SiCl4 adsorbed on α-cristobalite SiO2(101) with 4.9 Si-H per nm², associative (non-dissociative) adsorption at 0.61 nm⁻²
functional: r2SCAN+rVV10
shortest nonbonded distance from adsorbate Cl to surface Si: 3.71 Å
largest change in Si-Cl bond length on adsorption: 0.001 Å

amorphous Ta2O5 film surface with an areal OH density of 4.7/nm², reaction Ru(tmm)(CO)3 → Ru(tmm)(CO)2* + CO (Ru(tmm)(CO)3 = tricarbonyl(trimethylenemethane)ruthenium) at a full inhibitor layer of acetic acid (bound by AcOH + OH* → C2H3O2* + H2O; 3.9 per nm²), in-plane cell area 1.27 nm²
functional: rev-vdW-DF2//r2SCAN+rVV10
remark: not checked against measurements; one patch of a glass that a learned potential made; the reference layer relaxed to a lower form; the slab has a lower form
reaction energy (from the separated reactants to the adsorbed products): 0.71 eV